Calculated properties

Formula; Case; Method; Result
the gas-phase ligand exchange WCl6 + Al(CH3)3 → W(CH3)Cl5 + Al(CH3)2Cl; -; ωB97X-D3(BJ); "W-C distance (new bond in the first product) 2.14 Å; W-C Mayer bond order (new bond in the first product) 1.05; Hirshfeld charge on the W in the first product 0.57 e; Al-Cl distance (new bond in the second product) 2.11 Å; Al-Cl Mayer bond order (new bond in the second product) 1.14; Hirshfeld charge on the Al in the second product 0.58 e"
gaseous WPhF5; -; PBE0-D3(BJ); "W-C distance (centre to ligand) 2.102 Å; shortest W-F distance (centre to ligand) 1.838 Å; longest W-F distance (centre to ligand) 1.875 Å; intrinsic atomic orbital charge on the central W 2.33 e; Bader charge on the central W 3.32 e"
gaseous W(CO)2(NO)⁺; singlet, cation of: dicarbonyl(nitrosyl)tungsten; ωB97X-D3(BJ); "W-C distance (center to ligand) 1.979 Å; W-N distance 1.774 Å; C-W-C angle 88 degrees; C-W-N angle 88 degrees"
gaseous WMe6⁻; doublet, anion of: hexamethyltungsten; ωB97X-D3(BJ); "W-C distance (center to ligand) 2.190 Å; smallest C-W-C angle 79 degrees; largest C-W-C angle 137 degrees"
gaseous W(vinyl)Cl5; -; PBE0-D3(BJ); "W-C distance (centre to ligand) 2.094 Å; shortest W-Cl distance (centre to ligand) 2.275 Å; longest W-Cl distance (centre to ligand) 2.316 Å; intrinsic atomic orbital charge on the central W 1.38 e; Bader charge on the central W 2.53 e"
intermediate of the gas-phase ligand exchange WH2Cp2 + AlH3 → WH3Cp + AlH2Cp; singlet, with both the old and the new bonds; ωB97X-D3(BJ); "W-C distance (bond that the reaction breaks) 2.24 Å; W-C Mayer bond order (bond that the reaction breaks) 2.41; Al-H distance (bond that the reaction breaks) 1.78 Å; Al-H Mayer bond order (bond that the reaction breaks) 0.28; W-H distance (bond that the reaction forms) 1.74 Å; W-H Mayer bond order (bond that the reaction forms) 0.66"
transition state of the gas-phase protolysis WH2Cp2 + N2H4 → WH2(NH2NH)Cp + CpH; singlet path; ωB97X-D3(BJ); "W-C distance (breaking bond) 2.79 Å; W-C Mayer bond order (breaking bond) 0.51; H-N distance (breaking bond) 1.36 Å; H-N Mayer bond order (breaking bond) 0.35; W-N distance (forming bond) 2.08 Å; W-N Mayer bond order (forming bond) 1.21"
gaseous W(vinyl)F5; -; PBE0-D3(BJ); "W-C distance (centre to ligand) 2.091 Å; shortest W-F distance (centre to ligand) 1.844 Å; longest W-F distance (centre to ligand) 1.862 Å; intrinsic atomic orbital charge on the central W 2.33 e; Bader charge on the central W 3.30 e"
reactant complex of the gas-phase protolysis WH2Cp2 + HCOOH → WH2(HCOO)Cp + CpH; singlet; ωB97X-D3(BJ); "W-C distance (bond that the reaction breaks) 2.23 Å; W-C Mayer bond order (bond that the reaction breaks) 2.50; H-O distance (bond that the reaction breaks) 1.00 Å; H-O Mayer bond order (bond that the reaction breaks) 0.88; W-O distance (bond that the reaction forms) 3.68 Å; W-O Mayer bond order (bond that the reaction forms) 0.00"
gas-phase protolysis WH2Cp2 + CH3OH → WH2(CH3O)Cp + CpH; -; ωB97X-D3(BJ); "W-C distance (reacting bond in the first reactant) 2.22 Å; W-C Mayer bond order (reacting bond in the first reactant) 2.46; Hirshfeld charge on the W in the first reactant 0.17 e; H-O distance (reacting bond in the second reactant) 0.96 Å; H-O Mayer bond order (reacting bond in the second reactant) 0.98"